First-principles data

SiF$_3$* dissociation to SiF$_2$* + F* at the (0001) surface of ruthenium by harmonic transition-state theory on r²SCAN+rVV10//rev-vdW-DF2 (remark: the same calculation in rev-vdW-DF2 missed its lab check on barriers) => log10 k$_f$(200 °C) in s⁻¹ 0.8, log10 k$_f$(300 °C) in s⁻¹ 2.9, log10 k$_f$(400 °C) in s⁻¹ 4.5, log10(k$_{rev}$/s⁻¹) at 300 °C, per site at unit coverages 9.1
MoO$_2$Br$_2$* + B* -> MoO$_2$Br* + BBr* on Mo (321) by harmonic transition-state theory on r²SCAN+rVV10//rev-vdW-DF2 (remark: the same calculation in rev-vdW-DF2 missed its lab check on barriers; the saddle has no imaginary mode on a rigid slab; close to its periodic image, so may depend on the cell's size; the barrier may be too low, as DFT didn't follow the whole path) => common logarithm of the rate constant of the forward reaction in s⁻¹ per site, at 200 °C and unit coverages -4.8, common logarithm of the rate constant of the forward reaction in s⁻¹ per site, at 300 °C and unit coverages -1.8, common logarithm of the rate constant of the forward reaction in s⁻¹ per site, at 400 °C and unit coverages 0.3, log10(k$_{rev}$/s⁻¹) at 300 °C, per site at unit coverages 2.8